Task: estimate the DFT-PBEsol result for Ge2ZrSnO6 (R3m).
Answer: unit-cell edge length a 5.750 Å, cell length c 14.64 Å, D_calc 5.363 g/cm³, mean nearest-neighbour (NN) spacing 2.001 Å, minimum distance from Sn to its nearest neighbors 2.019 Å and largest Sn–ligand distance in the first coordination shell 2.153 Å

Q: What does PBEsol+U give for ilmenite-type MnSnO3 (P = 12 GPa)?
A: The calculated Eg^dir is 1.226 eV.